* InSiO3 [P-31m]: GW (G₀W₀@r²SCAN) calculated band-gap energy 4.1 eV
* LiSnNO [Pmmn]: PBE0-1/3 calculated band-gap energy 3.8 eV
* CN3NbZr3 [P4/mmm]: MS-PBEl calculated band-gap energy 0.0 eV
* Kr [R-3m]: HSE06+D3 calculated band-gap energy 8.6 eV [lab value: Kr (solid, Fm-3m): band gap = 11.6 eV (single crystal)]
* CuO3Ru [R-3], at the lattice parameters of FeCuO3: HSE (remark: doubtful: a missing or small moment may come from starting with too little spin, or none) calculated band-gap energy 0.0 eV
* Ir2AgZn5 [I4/mmm], -1% uniaxial strain along [100]: GGA-PBEsol calculated band-gap energy 0.0 eV
* Cd2HfN4Zr [Imma], Imma atomic arrangement with 62% mixed pairs: r²SCAN calculated band-gap energy 0.0 eV
* Be2Zn3S5 [R3m], +2.4% uniaxial strain along [0001], other dimensions held: HSE calculated band-gap energy 3.7 eV